With DFT-PBEsol, we obtain for RbKBr2F2 in Cmcm (-1.5% biaxial strain in the (100) plane) a static relative permittivity of 8.5.
Calculations on monoclinic PbZn$_4$Te$_2$Se$_3$ in Cm (in the PbCd$_4$Te$_2$Se$_3$ lattice) with DFT-PBEsol yield a static relative permittivity of 15.6.